Y3Zn2Al4 (space group C2/m)
functional: r2SCAN
Drude plasma energy ħΩ_p: 4.14 eV
rms electron group velocity at EF: 5.26 ×10⁵ m/s
figure of merit ρ0λ: 16.2 ×10⁻¹⁶ Ω m²
smallest intraband plasma frequency: 3.86 eV
max. plasma freq.: 4.54 eV
ρλ product along the best axis: 13.7 ×10⁻¹⁶ Ω m²

Sc3NbRu4 (space group I4/mmm)
functional: r2SCAN
Drude plasma energy ħΩ_p: 5.64 eV
rms electron group velocity at EF: 7.12 ×10⁵ m/s
figure of merit ρ0λ: 11.7 ×10⁻¹⁶ Ω m²
smallest intraband plasma frequency: 5.34 eV
max. plasma freq.: 5.78 eV
ρλ product along the best axis: 11.1 ×10⁻¹⁶ Ω m²

Zr2AlN MAX phase
functional: r2SCAN
Drude plasma energy ħΩ_p: 4.11 eV
rms electron group velocity at EF: 5.33 ×10⁵ m/s
figure of merit ρ0λ: 16.1 ×10⁻¹⁶ Ω m²
smallest intraband plasma frequency: 3.77 eV
max. plasma freq.: 4.27 eV
ρλ product along the best axis: 15.8 ×10⁻¹⁶ Ω m²

TiPtAl (space group P-62m)
functional: r2SCAN
Drude plasma energy ħΩ_p: 2.64 eV
rms electron group velocity at EF: 3.55 ×10⁵ m/s
figure of merit ρ0λ: 26.6 ×10⁻¹⁶ Ω m²
smallest intraband plasma frequency: 0.72 eV
max. plasma freq.: 4.46 eV
ρλ product along the best axis: 9.37 ×10⁻¹⁶ Ω m²

LaIrAl4 (space group Pmma)
functional: r2SCAN
Drude plasma energy ħΩ_p: 2.27 eV
rms electron group velocity at EF: 4.89 ×10⁵ m/s
figure of merit ρ0λ: 49.9 ×10⁻¹⁶ Ω m²
smallest intraband plasma frequency: 2.19 eV
max. plasma freq.: 2.40 eV
ρλ product along the best axis: 45.4 ×10⁻¹⁶ Ω m²

Sc12Pd6Bi (space group Im-3)
functional: r2SCAN
Drude plasma energy ħΩ_p: 1.68 eV
rms electron group velocity at EF: 2.26 ×10⁵ m/s
figure of merit ρ0λ: 43.1 ×10⁻¹⁶ Ω m²

Sc4Ru2In5 (space group P2/m)
functional: r2SCAN
Drude plasma energy ħΩ_p: 3.94 eV
rms electron group velocity at EF: 4.53 ×10⁵ m/s
figure of merit ρ0λ: 15.6 ×10⁻¹⁶ Ω m²
smallest intraband plasma frequency: 3.33 eV
max. plasma freq.: 4.73 eV
ρλ product along the best axis: 11.7 ×10⁻¹⁶ Ω m²

orthorhombic MnFeP (space group Pnma)
functional: r2SCAN
Drude plasma energy ħΩ_p: 1.48 eV
rms electron group velocity at EF: 2.41 ×10⁵ m/s
figure of merit ρ0λ: 62.9 ×10⁻¹⁶ Ω m²
smallest intraband plasma frequency: 1.31 eV
max. plasma freq.: 1.75 eV
ρλ product along the best axis: 52.3 ×10⁻¹⁶ Ω m²

BaBePuN3 (space group P21/m)
functional: r2SCAN
Drude plasma energy ħΩ_p: 1.27 eV
rms electron group velocity at EF: 2.63 ×10⁵ m/s
figure of merit ρ0λ: 88.5 ×10⁻¹⁶ Ω m²
smallest intraband plasma frequency: 0.17 eV
max. plasma freq.: 1.87 eV
ρλ product along the best axis: 45.2 ×10⁻¹⁶ Ω m²

ScPt (space group Cmcm)
functional: r2SCAN
Drude plasma energy ħΩ_p: 4.93 eV
rms electron group velocity at EF: 4.91 ×10⁵ m/s
figure of merit ρ0λ: 10.5 ×10⁻¹⁶ Ω m²
smallest intraband plasma frequency: 3.60 eV
max. plasma freq.: 5.78 eV
ρλ product along the best axis: 8.10 ×10⁻¹⁶ Ω m²

Ba3Si (space group Pnma)
functional: r2SCAN+rVV10
Drude plasma energy ħΩ_p: 0.79 eV
rms electron group velocity at EF: 1.56 ×10⁵ m/s
figure of merit ρ0λ: 136 ×10⁻¹⁶ Ω m²
smallest intraband plasma frequency: 0.68 eV
max. plasma freq.: 0.85 eV
ρλ product along the best axis: 118 ×10⁻¹⁶ Ω m²

Ti2VMn5B2 (space group P4/mbm)
functional: r2SCAN
Drude plasma energy ħΩ_p: 2.69 eV
rms electron group velocity at EF: 2.70 ×10⁵ m/s
figure of merit ρ0λ: 20.1 ×10⁻¹⁶ Ω m²
smallest intraband plasma frequency: 1.71 eV
max. plasma freq.: 3.98 eV
ρλ product along the best axis: 10.1 ×10⁻¹⁶ Ω m²

Y8Sb3PTe4 (space group R-3m)
functional: r2SCAN+rVV10
Drude plasma energy ħΩ_p: 3.54 eV
rms electron group velocity at EF: 5.66 ×10⁵ m/s
figure of merit ρ0λ: 23.6 ×10⁻¹⁶ Ω m²
smallest intraband plasma frequency: 3.21 eV
max. plasma freq.: 3.70 eV
ρλ product along the best axis: 21.7 ×10⁻¹⁶ Ω m²

Hf2ZrTiN (space group P4/mmm)
functional: r2SCAN
Drude plasma energy ħΩ_p: 4.26 eV
rms electron group velocity at EF: 3.43 ×10⁵ m/s
figure of merit ρ0λ: 10.3 ×10⁻¹⁶ Ω m²
smallest intraband plasma frequency: 3.71 eV
max. plasma freq.: 4.51 eV
ρλ product along the best axis: 9.03 ×10⁻¹⁶ Ω m²

ordered In0.5Ga0.5 (space group P2_1/m)
functional: r2SCAN
Drude plasma energy ħΩ_p: 9.06 eV
rms electron group velocity at EF: 14.2 ×10⁵ m/s
figure of merit ρ0λ: 8.87 ×10⁻¹⁶ Ω m²
smallest intraband plasma frequency: 8.25 eV
max. plasma freq.: 10.32 eV
ρλ product along the best axis: 6.86 ×10⁻¹⁶ Ω m²

Au4ZnIn2Sn3 (space group P3m1)
functional: r2SCAN
Drude plasma energy ħΩ_p: 6.07 eV
rms electron group velocity at EF: 10.1 ×10⁵ m/s
figure of merit ρ0λ: 13.8 ×10⁻¹⁶ Ω m²
smallest intraband plasma frequency: 3.80 eV
max. plasma freq.: 6.93 eV
ρλ product along the best axis: 10.6 ×10⁻¹⁶ Ω m²

PtAlRhO6 (space group P-31c)
functional: r2SCAN
Drude plasma energy ħΩ_p: 1.83 eV
rms electron group velocity at EF: 2.56 ×10⁵ m/s
figure of merit ρ0λ: 39.0 ×10⁻¹⁶ Ω m²
smallest intraband plasma frequency: 1.66 eV
max. plasma freq.: 2.13 eV
ρλ product along the best axis: 31.2 ×10⁻¹⁶ Ω m²

Ca5Bi (space group Cmmm)
functional: r2SCAN
Drude plasma energy ħΩ_p: 2.72 eV
rms electron group velocity at EF: 4.01 ×10⁵ m/s
figure of merit ρ0λ: 29.1 ×10⁻¹⁶ Ω m²
smallest intraband plasma frequency: 2.28 eV
max. plasma freq.: 3.10 eV
ρλ product along the best axis: 25.0 ×10⁻¹⁶ Ω m²

Ta3NbW2 (space group P4/mmm)
functional: r2SCAN
Drude plasma energy ħΩ_p: 6.79 eV
rms electron group velocity at EF: 5.64 ×10⁵ m/s
figure of merit ρ0λ: 6.52 ×10⁻¹⁶ Ω m²
smallest intraband plasma frequency: 5.02 eV
max. plasma freq.: 7.52 eV
ρλ product along the best axis: 5.25 ×10⁻¹⁶ Ω m²

Ba2CuPtO6 (space group P-3m1)
functional: r2SCAN+U
Drude plasma energy ħΩ_p: 1.53 eV
rms electron group velocity at EF: 1.68 ×10⁵ m/s
figure of merit ρ0λ: 36.7 ×10⁻¹⁶ Ω m²
smallest intraband plasma frequency: 0.87 eV
max. plasma freq.: 2.35 eV
ρλ product along the best axis: 16.8 ×10⁻¹⁶ Ω m²

Y2RuPt3Ga4 (space group P-4m2)
functional: r2SCAN
Drude plasma energy ħΩ_p: 4.35 eV
rms electron group velocity at EF: 5.50 ×10⁵ m/s
figure of merit ρ0λ: 15.2 ×10⁻¹⁶ Ω m²
smallest intraband plasma frequency: 3.44 eV
max. plasma freq.: 4.74 eV
ρλ product along the best axis: 12.5 ×10⁻¹⁶ Ω m²

Bi3TeSe3 (space group P2_1/m)
functional: r2SCAN+rVV10
Drude plasma energy ħΩ_p: 4.12 eV
rms electron group velocity at EF: 7.81 ×10⁵ m/s
figure of merit ρ0λ: 26.6 ×10⁻¹⁶ Ω m²
smallest intraband plasma frequency: 1.00 eV
max. plasma freq.: 5.61 eV
ρλ product along the best axis: 16.0 ×10⁻¹⁶ Ω m²

Zr5Ga2Bi2 (space group Cmce)
functional: r2SCAN
Drude plasma energy ħΩ_p: 2.27 eV
rms electron group velocity at EF: 2.52 ×10⁵ m/s
figure of merit ρ0λ: 25.4 ×10⁻¹⁶ Ω m²
smallest intraband plasma frequency: 1.93 eV
max. plasma freq.: 2.60 eV
ρλ product along the best axis: 19.7 ×10⁻¹⁶ Ω m²

Au2AlSn (space group P2_1/m)
functional: r2SCAN
Drude plasma energy ħΩ_p: 6.28 eV
rms electron group velocity at EF: 9.77 ×10⁵ m/s
figure of merit ρ0λ: 13.2 ×10⁻¹⁶ Ω m²
smallest intraband plasma frequency: 5.51 eV
max. plasma freq.: 6.86 eV
ρλ product along the best axis: 11.7 ×10⁻¹⁶ Ω m²